DFT results

Q: What does HSE06-D3(BJ)//r2SCAN+rVV10 give for the etch step (*Ge)GeF3 + F2(g) → *GeF + GeF4(g) (F2 breaking the last Ge-Ge back bond; once the site has reacted with 2 F2) on 2×1-reconstructed Si₀.₅Ge₀.₅(100) surface, one F per dimer atom (surface area of 1.22 nm² per cell) (remark: not checked against measurements; one random arrangement of the alloy)?
A: The reaction energy (from the separated reactants to the separated products) is -5.16 eV.

Task: estimate the rev-vdW-DF2 on r2SCAN+rVV10 geometries result for the reaction Ge-Ge + H2 → Ge-H + H-Ge of one molecule with one Ge-Ge bond in vitreous GeSe (for a typical Ge–Ge bond of 2.55 Å, with 2 Se and 2 Ge neighbors on the attacked atom and 3 Se and 1 Ge on the leaving atom, whose other bonds make angles of 105°, 115° and 132° with this bond) (remark: the same calculation in r2SCAN+rVV10 missed its lab check on reaction energies; a learned potential made the glass; includes a lasting rearrangement of the glass).
Answer: reaction energy (from the free gas and the empty glass, negative if favourable) 0.54 eV

Q: What does r2SCAN+rVV10 give for the ligand transfer F* + BCl3 → Cl* + BFCl2, which hands Cl to the added Zn atom (originally bonded to 5 F) on ZnF2(110) with one added ZnF2 unit (1.65 nm² cell) (remark: not checked against measurements; the product has a lower form)?
A: The reaction energy (from the separated reactants to the separated products) is -0.58 eV and the desorption energy of the gaseous product is 0.86 eV.

Q: What does RPBE//rev-vdW-DF2 give for the loss of one H atom from adsorbed (CH₃)₂NNH₂ to the Pt(111) surface, leaving CH₃N(CH₃)NH* and H* (remark: not checked against measurements)?
A: The reaction energy (each species adsorbed separately) is 0.44 eV.